DFT results

1. BaAg$_{2}$Se$_{2}$ (P-3m1): r2SCAN+rVV10 heat of formation -1.0 eV atom⁻¹
2. K$_{2}$Ag$_{2}$SnSe$_{4}$ (C222): r2SCAN+rVV10 heat of formation -0.7 eV atom⁻¹
3. Li$_{5}$Tl$_{2}$Sb (I4/mmm): r²SCAN heat of formation -0.4 eV atom⁻¹
4. ZrIBr (Pnma): vdW-DF3-opt2 heat of formation -1.1 eV atom⁻¹